Calculated properties

monoclinic HfO₂, tin-tin pair (SnHf–SnHf), charge +1, spin 1/2, about C1 symmetry, nucleus: O with 2 Sn at 2.05 to 2.10 Å and 1 Hf at 2.10 Å, 2.7 Å from the atom with the most spin by PBEsol on HSE06 geometries (remark: the sign means little, as η is near 1) -> quadrupolar coupling constant χ of oxygen-17 2.58 MHz